First-principles data

When a surface Al atom (bonded to 3 N, and to N of the adsorbate; 0.1 Å above the adsorbate-free surface's top heavy atom; Al-N 1.81 to 1.93 Å, Al-adsorbate N 1.93 Å) beside reacted Sn(NMe2)4 (split into C4H12N2Sn (on Al and N), C2H6N (on Al and N) and C2H6N (on Al)) on bare AlN(10-10) surface (adsorption density 0.59 nm⁻²) is calculated with HSE06 ΔSCF on r²SCAN+rVV10 geometries (remark: its lab check passed, but had no case like this; other products may be lower), the Al 2p3/2 BE shift from the substrate signal is -0.26 eV.